First-principles data

tetragonal Zr₄TiAg (P4/mmm, #123) by r²SCAN → shear elastic modulus 33.6 GPa, Young modulus 90.4 GPa, ν 0.35, density 6.74 g/cm³, bulk modulus of elasticity 97.8 GPa, universal elastic anisotropy (AU) 1.4